Computed values

Calculations on m-phase ZrO₂ (P21/c), uncompensated V_O site fraction 1.56% (coherent with the polar phase's (001) plane at +2% biaxial strain, in its own energetically preferred orientation, Zr₃₂O₆₃ simulation cell) with r2SCAN+rVV10 yield a density of 5.778 g/cm³ and an effective polar phonon frequency of 354 cm-1.
Calculations on the gas-phase dissociative ionization e⁻ + GaMe2(PH3) → GaMe2 + PH3⁺ + 2 e⁻ with ωB97M-V//ωB97X-D3(BJ) (remark: not checked against measurements) yield a thermochemical threshold energy at 0 K of 10.06 eV.